First-principles data

| compound | symmetry | case | method | result |
|---|---|---|---|---|
| YCuZnAs₂ | P3m1, no. 156 | hole transport | HSE06 with spin–orbit coupling | thermopower at 600 K for a doping level of 1e+18 cm⁻³ 242 μV K⁻¹; thermopower at 600 K for a doping level of 1e+19 cm⁻³ 264 μV K⁻¹; thermopower at 600 K for a doping level of 1e+20 cm⁻³ 128 μV K⁻¹ |
| In₂Te₂S | Imm2, no. 44 | - | HSE06 with spin–orbit coupling | Seebeck coefficient Sa of the undoped material at 900 K -707 μV K⁻¹; undoped b-axis Seebeck coefficient at 900 K -413 μV K⁻¹; intrinsic Seebeck coefficient along the c axis at 900 K -572 μV K⁻¹ |